Simulation summary

Compound & Symmetry & Method & Remark & Mixing energy relative to Mn₂CoO₆ and Mn₂CoS₆ in the C2/m structure [meV atom⁻¹] \\
\hline
Mn₂CoS₅O & #8 & HSE06 & doubtful: it includes the strain energy of another functional's geometry & 76.87 \\